{"compound": "the gas-phase reaction Hf(NMe2)3(OSiH3) → Hf(NMe2)2(OSiH3) + NMe2", "method": "ωB97M-V//PBE0-D3(BJ)", "remark": "not checked against measurements", "bond dissociation enthalpy (BDE) at 298 K [kJ mol⁻¹]": 392.9, "reaction free energy at 298 K and 1 bar [kJ mol⁻¹]": 334, "reaction free energy at 500 K and 1 bar [kJ mol⁻¹]": 292, "reaction free energy at 700 K and 1 bar [kJ mol⁻¹]": 252}
{"compound": "low quartz (silica)", "system": "P substituting for Si, net spin moment: 1 μB for charge 0, 0 μB for charge -1, metastable defect configuration for charge -1", "method": "DFT-r2SCAN", "remark": "one charge is never the lowest (negative U); such energies were too low in their lab check", "E_abs for electron photoemission to the conduction band from q = -1 (vertical) [eV]": 3.72, "vertical PL energy, valence band hole captured by the defect at q = -1 [eV]": 2.88}
{"compound": "first-layer C_Si antisite with one dangling bond and three C nearest neighbors close to the SiO2 interface on the polar surfaces of 4H-SiC (model 4)", "system": "0.9 Å into the 4H-SiC from interface 1, the Si face, (0001), of 4H-SiC against SiO2, total charge 0, reaction: C-H + H2O → C-OH + H2", "method": "DFT-HSE06", "remark": "one path at one site in one model; the products have a lower arrangement; not checked against measurements", "reverse barrier [eV]": 1.90, "ΔE_rxn [eV]": 2.93}
{"compound": "O at the (21-31) TB in hcp Ru", "system": "A = 0.93 nm² per solute", "method": "DFT-PBEsol", "remark": "only its sign in r2SCAN was checked against measurements", "free-surface minus interface segregation energy per solute atom (Rice-Wang, negative = embrittling), with the solute at its as-cleaved surface site [eV]": -2.38}
{"compound": "transition state for gas-phase abstraction from GeH4 by atomic hydrogen to give GeH3 and H2", "system": "doublet pathway", "method": "ωB97X-D3(BJ)", "imaginary frequency ν‡ (absolute value) [cm^-1]": 746, "Hirshfeld charge of the first reactant fragment [e]": 0.01, "fragment spin population of reactant 1": 0.26}
{"compound": "bulk crystalline ScF3", "space_group": "Pm-3m", "system": "etch reaction ScF3(s) + NH3(g) → ScF3(NH3)(g)", "method": "RPBE//r2SCAN+rVV10", "remark": "only r2SCAN+rVV10 has a lab check's verdict", "energy of the overall reaction per atom removed [eV]": 1.26}
{"compound": "HF2⁻-mediated Sc–O bond scission in the Sc2O3 model cluster Sc(OH)F(H2O)-OSc(OH)2(H2O) in water", "system": "3 additional explicit water molecules, 1 M etchant, pathway in which the metal first binds the incoming group", "method": "ωB97M-V/C-PCM//B3LYP-D4", "remark": "this method missed its lab check; includes the metal's uptake of water; the metal may hold too few waters; forms with a further bridge, which can be much lower, were left out", "Gibbs energy ΔG of the post-reactive complex relative to the reactants at infinite separation (25 °C) [kJ mol⁻¹]": -136.2}
{"compound": "bare Cu(111)", "system": "reaction CF3C2H4SH → C3H4F3S* + H* (by S-H scission), 0.88 nm² cell, gas at 10 Pa", "method": "transition-state theory on rev-vdW-DF2//r2SCAN+rVV10", "remark": "this method missed its lab check on sticking probabilities", "Arrhenius activation energy referenced to the adsorbed state at 250 °C [eV]": 0.33, "log10(k/s⁻¹) from the adsorbed state at 250 °C": 9.7, "log10 kr (reverse reaction, kr in s⁻¹) at 250 °C": 4.3, "lg of the reactive collision probability at the surface at 250 °C": -1.5}
{"compound": "the reaction SiH3F* → SiH2F* + H* on Si-terminated TaSi2(10-12)", "method": "RPBE//rev-vdW-DF2", "remark": "not checked against measurements", "reaction energy relative to isolated adsorbed species, without coadsorbate interactions [eV]": -0.24}
{"compound": "polar orthorhombic (Pca21) ZrO2 with Ca on 6.25% of the cation sites and compensating vacancies on 3.12% of the O sites", "system": "fully relaxed, one Zr30Ca2O62 special quasirandom structure (SQS), single-domain, x_1 along the long axis and x_3 along P, with P referenced to fluorite", "method": "DFT-PBEsol", "remark": "not checked against measurements; the polar phase is strongly distorted", "e33 [C m⁻²]": 0.24, "e31 [C m⁻²]": 1.17, "e32 [C m⁻²]": -0.88, "e15 [C m⁻²]": 0.20, "e24 [C m⁻²]": 0.89}
{"compound": "gaseous TaF5(py)⁻", "system": "doublet, anion of: pentafluoro(pyridine)tantalum", "method": "ωB97X-D3(BJ)", "Hirshfeld spin population on the pyridine ligand": 0.85}
{"compound": "bare tungsten(110)", "system": "Mo(CO)6 adsorbed on a full inhibitor layer of 1,3-dimethylimidazol-2-ylidene (bound by IMe → C5H7N2* + ½ H2; 3.4 per nm²), 1.48 nm² supercell", "method": "transition-state theory on r2SCAN+rVV10", "remark": "not checked against measurements; with estimated vibrations", "Arrhenius parameter Ea of molecular desorption at 250 °C [eV]": 0.43, "lg(A/s⁻¹) for desorption of the undissociated molecule, T = 250 °C": 16.4, "log10(k_des/s⁻¹) for molecular desorption at 150 °C": 11.2, "log10(k_des/s⁻¹) for molecular desorption at 250 °C": 12.2, "log10(k_des/s⁻¹) for molecular desorption at 350 °C": 12.9}